{"formula": "Nb4SiB", "sg": "P4/mcc, #124", "xc": "r²SCAN", "volume per atom [Å3/atom]": 15}
{"formula": "Ba2Mg6ZnIn", "sg": "R-3m, #166", "xc": "r²SCAN", "volume per atom [Å3/atom]": 30}
{"formula": "CuAg4Zn5", "sg": "P4/mmm, #123", "xc": "r²SCAN", "volume per atom [Å3/atom]": 15}
{"formula": "Mg2RhSn", "sg": "P63/mmc, #194", "xc": "r²SCAN", "volume per atom [Å3/atom]": 19}
{"formula": "ZrNbCu2Si4", "sg": "P4mm, #99", "xc": "r²SCAN", "volume per atom [Å3/atom]": 15}
{"formula": "TiCuGe", "sg": "Pnma", "xc": "r²SCAN", "volume per atom [Å3/atom]": 14}
{"formula": "Rb4KHg3F12", "sg": "Im-3m, #229", "xc": "r²SCAN", "volume per atom [Å3/atom]": 19}
{"formula": "La2Mg3Pt2Al", "sg": "Cm, #8", "xc": "r²SCAN", "volume per atom [Å3/atom]": 23}
{"formula": "Zr6PtGa", "sg": "Pm-3, #200", "xc": "r²SCAN", "volume per atom [Å3/atom]": 20}
{"formula": "Na3Bi2SbTe6", "sg": "C2/m, #12", "xc": "r2SCAN+rVV10", "volume per atom [Å3/atom]": 32}
{"formula": "CsFe2Br8", "sg": "C2/m, #12", "xc": "r2SCAN+U+rVV10", "volume per atom [Å3/atom]": 35}
{"formula": "RhZr2Te4", "sg": "C2/m, #12", "xc": "r2SCAN+rVV10", "volume per atom [Å3/atom]": 25}
{"formula": "Ba6Pd5O15", "sg": "C2", "xc": "r²SCAN", "volume per atom [Å3/atom]": 15}
{"formula": "PdPtAu2Sn6", "sg": "P21/c, #14", "xc": "r²SCAN", "volume per atom [Å3/atom]": 23}
{"formula": "Fe2Co5AlB2", "sg": "P4/mbm, #127", "xc": "r²SCAN", "volume per atom [Å3/atom]": 10}
{"formula": "Na2Ag2HfSe4", "sg": "C2/m, #12", "xc": "r²SCAN", "volume per atom [Å3/atom]": 23}